Computed values

Crystal & Symmetry & Functional & Result \\
\hline
RhPd$_{6}$Zn$_{5}$ & Cmmm & r²SCAN & Drude plasma energy ħΩ_p 3.88 eV; root-mean-square Fermi velocity 4.30 ×10⁵ m/s; λ × ρ$_{0}$ 16.0 ×10⁻¹⁶ Ω m²; plasma frequency along the direction where it is lowest 3.17 eV; largest principal plasma frequency 4.34 eV; ρ$_{0λ}$ along the best axis 12.7 ×10⁻¹⁶ Ω m² \\
C16H28Co2N2O22P4 & P-1 & r2SCAN+rVV10 & electron density-of-states effective mass 6.1 mₑ; effective density of states for electrons at T = 300 K 3.8e+20 per cm³; energy offset of the next same-spin conduction band 0.13 eV; hole DOS effective mass 29 mₑ; effective valence band density of states (300 K) 3.9e+21 per cm³; valence-band separation E$_{v1}$ − E$_{v2}$ within the VBM spin channel 0.02 eV \\
Cs$_{2}$NdSmSe$_{4}$ & P2/m & r2SCAN+rVV10 & Sm–Se nearest-neighbor distance 2.94 angstrom; Nd–Se nearest-neighbor distance 2.97 angstrom; Cs–Se nearest-neighbor distance 3.57 angstrom \\
SmScGe & I4/mmm & r²SCAN & mean imaginary part of the interband dielectric function from 800 to 2500 nm 16 \\
BaSr$_{3}$Mg$_{4}$ & P4/mmm & r²SCAN & Sr–Mg nearest-neighbor distance 3.62 angstrom; Ba–Mg nearest-neighbor distance 3.79 angstrom \\
AcFePtO$_{6}$ & P312 & HSE & maximum absolute local magnetic moment on Fe (atomic-sphere integration) 2.73 Bohr magnetons \\
Hf3Ag2In3 & Immm & r²SCAN & In 5p PDOS per atom integrated over occupied states 2.4; occupied In 5p band center relative to the Fermi level -3.19 eV \\
HfTi$_{2}$Te$_{4}$ & C2/m & r2SCAN+rVV10 & logarithmic volume derivative of the magnetic moment 2.98; bulk modulus 54.0 GPa \\